First-principles data

tetragonal SrZrO3 (I4/mcm) by PBE0 => computed energy gap 6.03 eV
Pu₃Cd (P4mm) by HSE12s => computed energy gap 0.00 eV
SrPbMgH₆ (P3m1), [0001], [11̄00] shear strain component = +3.6% by HSE06 => computed energy gap 2.09 eV
RuPtRhAl (F4̄3m) by HSEsol => computed energy gap 0.00 eV
KCaSbCl₆ (P312) by B3PW91 => computed energy gap 4.86 eV
Co₂Ga₂Se₅ (P3̄m1), P = 3 GPa by HSE06 => computed energy gap 0.00 eV
SrPb₂SnTe₄ (P4/mmm), [110], [001] shear strain component = +1.5% by HSE06 => computed energy gap 1.08 eV
KNbSe₂ (P6₃/mmc) by GW (G0W0 from PBEsol) => computed energy gap 1.00 eV